Relaxed structures from a DFT study of CHOH adsorbed on Ru(0001) precovered with 11.8 F per nm²

They can include metastable forms and reference structures, such as a clean host or a free molecule. Learned potentials proposed many of the starting structures, and made any amorphous part.

A slab (CF12H2ORu64), relaxed in rev-vdW-DF2 with the first 32 atoms held:
80
Lattice="10.8425 0 0 -5.4212 9.3898 0 0 0 22.5" pbc="T T F"
Ru 0 1.565 6
Ru 2.711 1.565 6
Ru 5.421 1.565 6
Ru 8.132 1.565 6
Ru -1.355 3.912 6
Ru 1.355 3.912 6
Ru 4.066 3.912 6
Ru 6.777 3.912 6
Ru -2.711 6.26 6
Ru 0 6.26 6
Ru 2.711 6.26 6
Ru 5.421 6.26 6
Ru -4.066 8.607 6
Ru -1.355 8.607 6
Ru 1.355 8.607 6
Ru 4.066 8.607 6
Ru 1.355 0.783 8.138
Ru 4.066 0.783 8.138
Ru 6.777 0.783 8.138
Ru 9.487 0.783 8.138
Ru 0 3.13 8.138
Ru 2.711 3.13 8.138
Ru 5.421 3.13 8.138
Ru 8.132 3.13 8.138
Ru -1.355 5.477 8.138
Ru 1.355 5.477 8.138
Ru 4.066 5.477 8.138
Ru 6.777 5.477 8.138
Ru -2.711 7.825 8.138
Ru 0 7.825 8.138
Ru 2.711 7.825 8.138
Ru 5.421 7.825 8.138
Ru -0.003 1.558 10.253
Ru 2.725 1.563 10.267
Ru 5.43 1.581 10.281
Ru 8.119 1.556 10.264
Ru -1.363 3.901 10.257
Ru 1.35 3.898 10.312
Ru 4.069 3.904 10.253
Ru 6.777 3.899 10.266
Ru -2.703 6.268 10.274
Ru 0.01 6.251 10.269
Ru 2.699 6.256 10.268
Ru 5.423 6.262 10.257
Ru -4.056 8.594 10.263
Ru -1.354 8.604 10.277
Ru 1.355 8.597 10.264
Ru 4.067 8.594 10.316
Ru 6.764 0.743 12.329
Ru 1.363 0.804 12.306
Ru 4.069 0.772 12.317
Ru 9.494 0.848 12.316
Ru -0.086 3.068 12.313
Ru -1.371 5.431 12.309
Ru 4.091 5.519 12.305
Ru 6.771 5.454 12.277
Ru 2.59 7.749 12.342
Ru -0.038 7.8 12.304
Ru 5.555 7.772 12.35
Ru 8.16 3.043 12.392
Ru 2.814 3.119 12.357
Ru 1.36 5.546 12.363
Ru -2.721 7.803 12.434
Ru 5.374 3.131 12.469
F 4.033 8.604 13.707
F 1.254 3.931 13.77
C 6.813 3.502 13.888
F 9.431 2.319 13.973
F 1.553 6.891 14.001
F -4.071 7.596 14.044
F -1.287 7.639 13.965
F 4.046 3.152 14.051
F 6.89 0.598 14.236
F 4.054 0.69 14.201
F 1.229 0.953 14.197
F 4.102 5.761 14.195
O 6.926 4.819 14.317
F -1.512 5.121 14.307
H 7.942 5.006 14.568
H 6.827 2.762 14.712

A slab (CF12H2ORu64), relaxed in rev-vdW-DF2 with the first 32 atoms held:
80
Lattice="10.8425 0 0 -5.4212 9.3898 0 0 0 22.5" pbc="T T F"
Ru 0 1.565 6
Ru 2.711 1.565 6
Ru 5.421 1.565 6
Ru 8.132 1.565 6
Ru -1.355 3.912 6
Ru 1.355 3.912 6
Ru 4.066 3.912 6
Ru 6.777 3.912 6
Ru -2.711 6.26 6
Ru 0 6.26 6
Ru 2.711 6.26 6
Ru 5.421 6.26 6
Ru -4.066 8.607 6
Ru -1.355 8.607 6
Ru 1.355 8.607 6
Ru 4.066 8.607 6
Ru 1.355 0.783 8.138
Ru 4.066 0.783 8.138
Ru 6.777 0.783 8.138
Ru 9.487 0.783 8.138
Ru 0 3.13 8.138
Ru 2.711 3.13 8.138
Ru 5.421 3.13 8.138
Ru 8.132 3.13 8.138
Ru -1.355 5.477 8.138
Ru 1.355 5.477 8.138
Ru 4.066 5.477 8.138
Ru 6.777 5.477 8.138
Ru -2.711 7.825 8.138
Ru 0 7.825 8.138
Ru 2.711 7.825 8.138
Ru 5.421 7.825 8.138
Ru -4.068 8.601 10.25
Ru 0.001 1.56 10.255
Ru 2.714 1.572 10.312
Ru 5.423 1.564 10.264
Ru 8.131 1.572 10.324
Ru -1.366 3.925 10.267
Ru 1.364 3.921 10.269
Ru 4.062 3.919 10.273
Ru 6.784 3.916 10.264
Ru 2.706 6.249 10.271
Ru -2.699 6.252 10.256
Ru 0.001 6.266 10.326
Ru 5.423 6.25 10.259
Ru -1.349 8.613 10.257
Ru 1.356 8.611 10.262
Ru 4.063 8.603 10.253
Ru 1.295 0.735 12.305
Ru 4.139 0.741 12.331
Ru 6.702 0.748 12.332
Ru 9.563 0.723 12.321
Ru -0.009 3.083 12.295
Ru 5.418 3.142 12.316
Ru 4.106 5.526 12.326
Ru 6.768 5.513 12.341
Ru -2.72 7.829 12.293
Ru 2.711 7.828 12.31
Ru 5.422 7.848 12.278
Ru -0.007 7.932 12.325
Ru 2.679 3.235 12.379
Ru 8.152 3.241 12.378
Ru -1.435 5.407 12.379
Ru 1.433 5.401 12.381
F 0 6.345 13.745
F 2.781 1.549 13.76
F 8.088 1.548 13.756
F 2.1 4.35 14.048
F 5.436 9.201 13.955
F -0.008 9.382 13.97
F -2.098 4.354 14.102
F -0.001 2.765 14.177
F 5.364 2.912 14.228
F 4.217 5.735 14.245
F 2.606 7.965 14.207
F -2.625 8.076 14.279
C 6.561 5.501 14.409
H 6.134 4.57 14.818
H -3.427 7.161 14.933
O 6.898 6.328 15.298

A slab (CF12H2ORu64), relaxed in rev-vdW-DF2 with the first 32 atoms held:
80
Lattice="10.8425 0 0 -5.4212 9.3898 0 0 0 22.5" pbc="T T F"
Ru 0 1.565 6
Ru 2.711 1.565 6
Ru 5.421 1.565 6
Ru 8.132 1.565 6
Ru -1.355 3.912 6
Ru 1.355 3.912 6
Ru 4.066 3.912 6
Ru 6.777 3.912 6
Ru -2.711 6.26 6
Ru 0 6.26 6
Ru 2.711 6.26 6
Ru 5.421 6.26 6
Ru -4.066 8.607 6
Ru -1.355 8.607 6
Ru 1.355 8.607 6
Ru 4.066 8.607 6
Ru 1.355 0.783 8.138
Ru 4.066 0.783 8.138
Ru 6.777 0.783 8.138
Ru 9.487 0.783 8.138
Ru 0 3.13 8.138
Ru 2.711 3.13 8.138
Ru 5.421 3.13 8.138
Ru 8.132 3.13 8.138
Ru -1.355 5.477 8.138
Ru 1.355 5.477 8.138
Ru 4.066 5.477 8.138
Ru 6.777 5.477 8.138
Ru -2.711 7.825 8.138
Ru 0 7.825 8.138
Ru 2.711 7.825 8.138
Ru 5.421 7.825 8.138
Ru 0.016 1.573 10.283
Ru 2.708 1.567 10.287
Ru 5.414 1.565 10.272
Ru 8.131 1.576 10.282
Ru -1.354 3.916 10.279
Ru 1.358 3.909 10.29
Ru 4.065 3.914 10.29
Ru 6.774 3.917 10.276
Ru 2.709 6.248 10.28
Ru -2.707 6.259 10.263
Ru 0.002 6.254 10.278
Ru 5.421 6.257 10.269
Ru -4.064 8.604 10.283
Ru -1.355 8.611 10.279
Ru 1.35 8.603 10.287
Ru 4.077 8.6 10.287
Ru 4.088 0.774 12.337
Ru 6.778 0.788 12.307
Ru 9.465 0.777 12.294
Ru 2.72 3.123 12.327
Ru 5.449 3.12 12.321
Ru -1.354 5.479 12.331
Ru 1.353 5.508 12.347
Ru 4.086 5.519 12.343
Ru -2.696 7.82 12.319
Ru 0.007 7.825 12.344
Ru 2.714 7.837 12.31
Ru 1.329 0.744 12.357
Ru -0.038 3.121 12.353
Ru 8.131 3.138 12.353
Ru 6.792 5.477 12.374
Ru 5.434 7.818 12.359
F 1.318 2.324 13.901
F 4.07 2.347 13.921
F 2.691 4.707 13.906
F 1.145 6.926 13.949
F -0.195 9.288 13.941
F 2.803 9.386 13.922
F 6.761 2.548 13.97
F -1.365 2.704 13.973
F 4.319 6.863 13.995
F -5.008 9.141 13.995
F -1.205 5.459 14.237
F -2.578 7.952 14.3
C 6.606 5.359 14.4
H 6.005 4.53 14.822
H -3.199 6.904 14.95
O 7.066 6.101 15.312

A slab (CF12H2ORu64), relaxed in rev-vdW-DF2 with the first 32 atoms held:
80
Lattice="10.8425 0 0 -5.4212 9.3898 0 0 0 22.5" pbc="T T F"
Ru 0 1.565 6
Ru 2.711 1.565 6
Ru 5.421 1.565 6
Ru 8.132 1.565 6
Ru -1.355 3.912 6
Ru 1.355 3.912 6
Ru 4.066 3.912 6
Ru 6.777 3.912 6
Ru -2.711 6.26 6
Ru 0 6.26 6
Ru 2.711 6.26 6
Ru 5.421 6.26 6
Ru -4.066 8.607 6
Ru -1.355 8.607 6
Ru 1.355 8.607 6
Ru 4.066 8.607 6
Ru 1.355 0.783 8.138
Ru 4.066 0.783 8.138
Ru 6.777 0.783 8.138
Ru 9.487 0.783 8.138
Ru 0 3.13 8.138
Ru 2.711 3.13 8.138
Ru 5.421 3.13 8.138
Ru 8.132 3.13 8.138
Ru -1.355 5.477 8.138
Ru 1.355 5.477 8.138
Ru 4.066 5.477 8.138
Ru 6.777 5.477 8.138
Ru -2.711 7.825 8.138
Ru 0 7.825 8.138
Ru 2.711 7.825 8.138
Ru 5.421 7.825 8.138
Ru 0.014 1.573 10.27
Ru 2.711 1.578 10.266
Ru 5.431 1.57 10.316
Ru 8.133 1.557 10.26
Ru -1.347 3.912 10.259
Ru 1.354 3.9 10.273
Ru 4.075 3.914 10.265
Ru 6.774 3.921 10.269
Ru -2.703 6.272 10.317
Ru 0.007 6.251 10.268
Ru 2.713 6.263 10.278
Ru 5.429 6.255 10.268
Ru -4.066 8.619 10.262
Ru -1.35 8.614 10.256
Ru 1.37 8.604 10.266
Ru 4.06 8.595 10.273
Ru 4.003 0.747 12.318
Ru 6.885 0.702 12.34
Ru 9.515 0.805 12.284
Ru 8.104 3.087 12.305
Ru 2.725 3.157 12.325
Ru 5.42 3.265 12.345
Ru 1.364 5.477 12.314
Ru 4.057 5.514 12.307
Ru -0.007 7.813 12.313
Ru 5.458 7.847 12.312
Ru -2.698 7.937 12.317
Ru 1.414 0.778 12.387
Ru -0.037 3.187 12.425
Ru -1.293 5.394 12.365
Ru 6.712 5.425 12.36
Ru 2.733 7.848 12.43
F 5.392 1.6 13.716
F -2.747 6.323 13.747
C 0.157 1.64 13.848
F 2.725 0.072 13.969
F -0.706 4.306 14.045
F 5.654 4.579 14.007
F 3.561 6.678 13.965
F 2.36 9.209 14.03
H 10.02 1.072 14.136
F 7.923 2.922 14.2
F 1.422 5.519 14.2
F -0.158 7.882 14.206
F 5.767 7.975 14.203
F 2.816 3.077 14.302
H 1.579 2.444 14.88
O 0.692 1.936 15.005

A slab (CF12H2ORu64), relaxed in rev-vdW-DF2 with the first 32 atoms held:
80
Lattice="10.8425 0 0 -5.4212 9.3898 0 0 0 22.5" pbc="T T F"
Ru 0 1.565 6
Ru 2.711 1.565 6
Ru 5.421 1.565 6
Ru 8.132 1.565 6
Ru -1.355 3.912 6
Ru 1.355 3.912 6
Ru 4.066 3.912 6
Ru 6.777 3.912 6
Ru -2.711 6.26 6
Ru 0 6.26 6
Ru 2.711 6.26 6
Ru 5.421 6.26 6
Ru -4.066 8.607 6
Ru -1.355 8.607 6
Ru 1.355 8.607 6
Ru 4.066 8.607 6
Ru 1.355 0.783 8.138
Ru 4.066 0.783 8.138
Ru 6.777 0.783 8.138
Ru 9.487 0.783 8.138
Ru 0 3.13 8.138
Ru 2.711 3.13 8.138
Ru 5.421 3.13 8.138
Ru 8.132 3.13 8.138
Ru -1.355 5.477 8.138
Ru 1.355 5.477 8.138
Ru 4.066 5.477 8.138
Ru 6.777 5.477 8.138
Ru -2.711 7.825 8.138
Ru 0 7.825 8.138
Ru 2.711 7.825 8.138
Ru 5.421 7.825 8.138
Ru 5.41 6.258 10.244
Ru -0.002 1.567 10.27
Ru 2.715 1.565 10.264
Ru 5.424 1.58 10.274
Ru 8.134 1.571 10.269
Ru -1.35 3.908 10.265
Ru 1.364 3.907 10.318
Ru 4.074 3.908 10.274
Ru 6.782 3.899 10.257
Ru -2.693 6.263 10.253
Ru 0.009 6.268 10.275
Ru 2.703 6.259 10.278
Ru -4.062 8.606 10.254
Ru -1.351 8.607 10.285
Ru 1.35 8.589 10.286
Ru 4.074 8.605 10.277
Ru 9.476 0.745 12.331
Ru 1.357 0.77 12.326
Ru 4.078 0.774 12.319
Ru 6.781 0.799 12.311
Ru -0.083 3.091 12.336
Ru -1.375 5.475 12.318
Ru 4.064 5.495 12.328
Ru 6.773 5.472 12.25
Ru 1.33 5.595 12.35
Ru -2.739 7.786 12.31
Ru 5.458 7.778 12.31
Ru 2.754 7.863 12.332
Ru 2.828 3.059 12.353
Ru 5.393 3.136 12.44
Ru 8.199 3.093 12.405
Ru 0.027 7.81 12.438
F 1.404 3.911 13.739
C 6.822 3.641 13.866
F -0.76 9.021 13.946
F -1.354 2.565 14.002
F 4.088 2.61 14.018
F 1.085 6.864 14.021
F 3.4 8.979 13.978
F 1.358 0.921 14.216
F 6.755 0.928 14.217
F 3.917 5.443 14.221
F -2.805 7.658 14.194
F 5.509 7.678 14.187
O 6.906 4.968 14.297
F -1.484 5.357 14.294
H -2.958 5.201 14.575
H 6.809 2.911 14.698
